Within PET-OMat-S (machine-learned potential), hexagonal AlHNaSb (P6_3mc) is found to have a stiffness matrix element C44 of 11.99 GPa, an isotropic Poisson ratio (VRH) of 0.206, a longitudinal sound speed in the polycrystalline material of 4.015 km/s, an aggregate shear-wave velocity VS of 2.443 km/s and a θD^el of 283.3 K.
cubic Co4ScZn (F-43m) was studied in r²SCAN+rVV10, where its ΔHf equals -0.18 eV per atom.
Co2PtNi (I4/mmm) (-3% biaxial strain in the (100) plane) was studied in LDA (VWN), where its DOS within ~0.2 eV of EF equals 1.245 states/eV per atom, its ⟨vF⟩ equals 2.743 10⁵ m/s, its spin polarisation of the electronic states near the Fermi level equals -70.21 % and its maximum atom-resolved spin moment equals 1.739 Bohr magnetons.
orthorhombic Mg3Se2Te3Zn2 (Imm2) was studied in PBEsol, where its θD^el equals 207.0 K.
hexagonal BP2Ti6 (P-62m) was studied in r2SCAN, where its ΔHf equals -1.03 eV per atom.
Within r2SCAN, rhombohedral Ag2Cl6PbSr (R-3) (P = 1.5 GPa) is found to have a total (electronic + ionic) dielectric constant of 9.9.
Within OFR2, O2PdRh delafossite ([11-20] axis strained uniaxially by -2%) is found to have a mean atomic volume of 11.8 Å3/atom.
tetragonal Al3Ge3Nb2Ni4 (I4/mmm) was studied in PBEsol (remark: without LO-TO splitting), where its highest Γ-point phonon frequency equals 329 cm^-1.
orthorhombic AgBaCaIrN (Imma) was studied in PBEsol, where its DOS within ~0.4 eV of EF equals 0.375 states/eV per atom, its G_VRH equals 37.14 GPa, its Young's modulus E in the Hill approximation equals 95.48 GPa, its Γ-point frequency of the computational cell's topmost phonon branch equals 880.1 cm^-1, its mixing energy relative to Ba2IrAgN and Ca2IrAgN in the P4/mmm structure equals 57.94 meV/atom and its isotropic Poisson ratio (VRH) equals 0.285.
ZrTaIr6 (P4/mmm) was studied in r2SCAN, where its a-axis length equals 5.555 angstrom, its unit-cell parameter c equals 3.923 angstrom, its calculated density equals 19.55 g/cm^3 and its average distance from each atom to its closest neighbor equals 2.745 angstrom.
Within HSE06, trigonal dizirconium carbide (P-3m1) (remark: without LO-TO splitting) is found to have a highest Γ-point phonon frequency of 567 cm^-1.
Within HSE06, tetragonal AlRuSc2 (P4/mmm) (P = 1.5 GPa) is found to have a DOS within ~0.2 eV of EF of 0.285 states/eV per atom and a ⟨vF⟩ of 6.286 10⁵ m/s.
Within BLYP, hexagonal Al3Ir2PdZr3 (P-62m) is found to have a DOS within ~0.2 eV of EF of 0.487 states/eV per atom.
tetragonal As4GeHg2Si (I-4) (+2% axial strain along [001] at fixed cross-section) was studied in PET-OMat-S (machine-learned potential) (remark: without LO-TO splitting), where its highest Γ-point phonon frequency equals 335 cm^-1.
trigonal Al3As4In3Sb2 (P3m1) (P = 4 GPa) was studied in HSE06, where its theoretical E_gap equals 1.16 eV.
Within PBEsol, Mg3HgS4 (P-43m) (+1% biaxial strain in the (110) plane) is found to have a strain energy of 1.236 meV/atom and an average in-plane stress (tensile positive) of 0.893 GPa.